Simulation summary

uncovered TiN(100) compared with amorphous SiO2 having an OH density of 4.1 nm⁻², initial uptake of bis(cyclopentadienyl)ruthenium after the inhibitor pyridine (100 Pa; a layer with a one-molecule gap in each cell wherever it stays), 10 Pa precursor partial pressure by transition-state theory on r2SCAN+rVV10 (no better than guessing on published processes) (remark: this method missed its lab check on sticking probabilities; first steps on ideal surfaces, not a film's selectivity; one patch of a glass that a learned potential made; the limits are for a further step that takes 1 s or no time; the slab has a lower form; this approach missed its lab check on selectivity; uptake on TiN(100) is rough) => lower limit of log10(uptake rate on TiN(100) / uptake rate on SiO2) at 150 °C -12.5, lower limit of log10(uptake rate on TiN(100) / uptake rate on SiO2) at 250 °C -13.3, lower limit of log10(uptake rate on TiN(100) / uptake rate on SiO2) at 350 °C -12.8, upper estimate of the log10 relative uptake rate, TiN (100) versus SiO2, at 150 °C -2.3, upper estimate of the log10 relative uptake rate, TiN (100) versus SiO2, at 250 °C -2.7, upper estimate of the log10 relative uptake rate, TiN (100) versus SiO2, at 350 °C -2.9